{"compound": "Ca2BaGeBr8", "space_group": "P2/m", "method": "r2SCAN+rVV10", "centre of gravity of the occupied Br 4p states with respect to the top of the valence band [eV]": -1.81}
{"compound": "TaCu3Se2S2", "space_group": "Cmm2", "method": "r²SCAN", "centre of gravity of the occupied S 3p states with respect to the top of the valence band [eV]": -3.79}
{"compound": "CuCo4AlSe8", "space_group": "F-43m", "method": "r²SCAN", "centre of gravity of the occupied Se 4p states with respect to the top of the valence band [eV]": -3.65}
{"compound": "SnHg2Br2", "space_group": "R-3m", "method": "r2SCAN+rVV10", "centre of gravity of the occupied Br 4p states with respect to the top of the valence band [eV]": -3.72}
{"compound": "Mn2TlCs3Cl8", "space_group": "P-3m1", "method": "r2SCAN+U+rVV10", "centre of gravity of the occupied Mn 3d states with respect to the top of the valence band [eV]": -2.60, "electron occupation of the 3p subshell per chlorine atom": 5.7, "centre of gravity of the occupied Cl 3p states with respect to the top of the valence band [eV]": -2.06}
{"compound": "PuAgCsS3", "space_group": "Cmcm", "method": "r2SCAN+rVV10", "centre of gravity of the occupied Pu 5f states with respect to the top of the valence band [eV]": -1.43, "electron occupation of the 3p subshell per sulfur atom": 4.6, "centre of gravity of the occupied S 3p states with respect to the top of the valence band [eV]": -2.39}
{"compound": "TlLiCs2Br6", "space_group": "Fm-3m", "method": "r2SCAN+rVV10", "centre of gravity of the occupied Br 4p states with respect to the top of the valence band [eV]": -1.13}
{"compound": "K2InVCl6", "space_group": "P-1", "method": "r2SCAN+U+rVV10", "centre of gravity of the occupied V 3d states with respect to the top of the valence band [eV]": -2.32, "electron occupation of the 3p subshell per chlorine atom": 5.6, "centre of gravity of the occupied Cl 3p states with respect to the top of the valence band [eV]": -3.03}
{"compound": "Mg3K2GeAs4", "space_group": "C222", "method": "r2SCAN+rVV10", "centre of gravity of the occupied As 4s states with respect to the top of the valence band [eV]": -9.98, "electron occupation of the 4p subshell per arsenic atom": 4.4, "centre of gravity of the occupied As 4p states with respect to the top of the valence band [eV]": -1.91}
{"compound": "SnBa3P4", "space_group": "Pnma", "method": "r2SCAN+rVV10", "centre of gravity of the occupied P 3p states with respect to the top of the valence band [eV]": -1.89}
{"compound": "Al5CuTe8", "space_group": "F-43m", "method": "r2SCAN+rVV10", "centre of gravity of the occupied Te 5p states with respect to the top of the valence band [eV]": -2.77}
{"compound": "CeNa2KI6", "space_group": "R3", "method": "r2SCAN+U", "centre of gravity of the occupied I 5p states with respect to the top of the valence band [eV]": -1.39}
{"compound": "beta-CrTl4I6", "method": "r2SCAN+U+rVV10", "centre of gravity of the occupied I 5p states with respect to the top of the valence band [eV]": -2.10}
{"compound": "C12H14Br2SiZr", "space_group": "C2/c", "method": "r2SCAN+rVV10", "centre of gravity of the occupied Br 4p states with respect to the top of the valence band [eV]": -1.66}
{"compound": "In2LiS3Br", "space_group": "R-3m", "method": "r²SCAN", "centre of gravity of the occupied Br 4p states with respect to the top of the valence band [eV]": -2.78}
{"compound": "Ba3GeTe4", "space_group": "Pmn21", "method": "r2SCAN+rVV10", "centre of gravity of the occupied Te 5s states with respect to the top of the valence band [eV]": -9.75, "electron occupation of the 5p subshell per tellurium atom": 5.1, "centre of gravity of the occupied Te 5p states with respect to the top of the valence band [eV]": -1.24}
{"compound": "Rb3MnSc2Se6", "space_group": "C2/m", "method": "r2SCAN+rVV10", "centre of gravity of the occupied Se 4p states with respect to the top of the valence band [eV]": -2.14}
{"compound": "In3PbK3I8", "space_group": "R-3m", "method": "r2SCAN+rVV10", "centre of gravity of the occupied In 5s states with respect to the top of the valence band [eV]": -2.53, "electron occupation of the 5p subshell per indium atom": 0.9, "electron occupation of the 5p subshell per iodine atom": 5.4, "centre of gravity of the occupied I 5p states with respect to the top of the valence band [eV]": -1.85}
{"compound": "Ga3RbS5", "space_group": "P21/c", "method": "r2SCAN+rVV10", "centre of gravity of the occupied S 3p states with respect to the top of the valence band [eV]": -1.95}
{"compound": "Ge3BrCl5", "space_group": "C2/m", "method": "r2SCAN+rVV10", "centre of gravity of the occupied Cl 3p states with respect to the top of the valence band [eV]": -3.06}
{"compound": "silver indium sulfide", "space_group": "R-3m", "method": "r²SCAN", "centre of gravity of the occupied S 3p states with respect to the top of the valence band [eV]": -2.90}
{"compound": "Bi2PbCaRb2", "space_group": "Ibam", "method": "r2SCAN+rVV10", "centre of gravity of the occupied Bi 6s states with respect to the top of the valence band [eV]": -10.52, "electron occupation of the 6p subshell per bismuth atom": 4.3, "centre of gravity of the occupied Bi 6p states with respect to the top of the valence band [eV]": -1.83}
{"compound": "Hg2PbRb2Se4", "space_group": "C2/m", "method": "r2SCAN+rVV10", "centre of gravity of the occupied Hg 5d states with respect to the top of the valence band [eV]": -6.76, "electron occupation of the 4p subshell per selenium atom": 4.9, "centre of gravity of the occupied Se 4p states with respect to the top of the valence band [eV]": -1.87}
{"compound": "ThRb2I4Cl2", "space_group": "C2/m", "method": "r2SCAN+rVV10", "centre of gravity of the occupied I 5p states with respect to the top of the valence band [eV]": -1.02, "electron occupation of the 3p subshell per chlorine atom": 5.4, "centre of gravity of the occupied Cl 3p states with respect to the top of the valence band [eV]": -2.28}